We ran DFT (r2SCAN) on germanium incorporated on the phosphorus sublattice (site 4 of 5) in monoclinic Al₄In₄P₅Sb₃ (space group Pm, No. 6) (1/10 substitution) (remark: doubtful) and found that its substitutional energy is 1.30 eV.
We ran rMS-RPBEl on mercury incorporated on the gold sublattice in cubic InAu₂Ca (space group Fm3̄m, No. 225) (1/16 substitution) (remark: doubtful: it includes the strain energy of another functional's geometry) and found that its substitutional energy is 0.28 eV.
When gallium incorporated on the niobium sublattice in scheelite NbLaO₄ (1/8 substitution) is calculated with MACE-MPA-0 (machine-learned potential), the substitutional energy is 5.62 eV.
When P substituting for S (site 1 of 2) in AuAgS4 (space group P2/c) (1 in 16) is calculated with MACE-MPA-0 (machine-learned potential), the substitutional energy is 0.12 eV.
When Bi substituting for Sb (site 2 of 2) in CaSb (space group P-62m) (1 in 18) is calculated with hybrid DFT (HSE06), the substitutional energy is 0.29 eV.
When indium incorporated on the silver sublattice (site 4 of 5) in rhombohedral Al₃Ag₅ (space group R3m, No. 160) (1/20 substitution) is calculated with DFT (r2SCAN), the substitutional energy is 0.11 eV.
When tin incorporated on the silicon sublattice in tetragonal Ni₂ZrSi₂ (space group I4/mmm, No. 139) (1/10 substitution) is calculated with hybrid DFT (HSE06), the substitutional energy is 1.88 eV.
When niobium incorporated on the vanadium sublattice in monoclinic V₂Ca₃O₈ (space group C2/m, No. 12) (1/8 substitution) is calculated with r²SCAN+D3(BJ), the substitutional energy is -0.13 eV.
We ran hybrid DFT (HSE06) on Cr substituting for Ti in L12 TiPt3 (space group Pm-3m) (1 in 8) (remark: doubtful) and found that its substitutional energy is 1.95 eV.
When zirconium incorporated on the tellurium sublattice in β-TeO₃ (1/8 substitution) is calculated with vdW-DF-cx (remark: doubtful: it includes the strain energy of another functional's geometry), the substitutional energy is -4.09 eV.
We ran hybrid DFT (HSE06) on germanium incorporated on the aluminum sublattice in β1-AlCu₃ (space group Fm3̄m, No. 225) (1/8 substitution) (remark: doubtful) and found that its substitutional energy is 0.75 eV.
We ran hybrid DFT (HSE06) on Pb substituting for In in MgPd3In3 (space group R-3m) (1 in 12) (remark: doubtful: it includes the strain energy of another functional's geometry) and found that its substitutional energy is 0.78 eV.
When sulfur incorporated on the selenium sublattice (6-fold site) in rhombohedral Bi₃Se₄ (space group R3̄m, No. 166) (1/16 substitution) is calculated with DFT (LDA), the substitutional energy is -0.13 eV.
We ran BEEF-vdW on molybdenum incorporated on the titanium sublattice (site 2 of 3) in trigonal Al₂WTi₃C₂ (space group P3m1, No. 156) (1/12 substitution) (remark: doubtful: it includes the strain energy of another functional's geometry) and found that its substitutional energy is 0.78 eV.
We ran DFT (PBEsol) on barium incorporated on the lanthanum sublattice in tetragonal Pd₅LaP (space group P4/mmm, No. 123) (1/4 substitution) and found that its substitutional energy is 1.88 eV.
We ran r²SCAN+rVV10 on lead incorporated on the indium sublattice in tetragonal GaIn₂P₂Sb (space group I4̄m2, No. 119) (1/10 substitution) (remark: doubtful: it includes the strain energy of another functional's geometry) and found that its substitutional energy is 1.50 eV.